Calculated properties

Compound  Space group  System  Theory  Remark  Calculated min. direct gap [eV]  measured
antifluorite Mg2Ge  Fm-3m  at 1 GPa  DFT (LDA)  doubtful: the gap is so narrow that the bands may be crossed or inverted  1.089  Mg2Ge (antifluorite, Fm-3m) at ambient pressure: smallest direct gap = 1.64 eV (E0 transition at k = 0, tentative assignment, electroreflectance)